Computed values

Q: What does rev-vdW-DF2 give for a Br_{Te} center in monoclinic SnPtS2Te2 [No. 10] (12.5% Br)?
A: The lattice parameter along the a axis is 5.808 angstrom, the unit cell dimension b is 3.900 angstrom, the length of lattice vector c is 6.649 angstrom, the mean dopant–neighbour distance over the 3 closest atoms is 2.833 angstrom and the volumetric strain based on volume per atom is 0.130 %.

Task: estimate the PBEsol result for a neutral V_{C} center in orthorhombic SiC [No. 44] (under -3% of biaxial strain in the (110) plane, 32-atom cell, C-rich).
Answer: ΔE_f 4.06 eV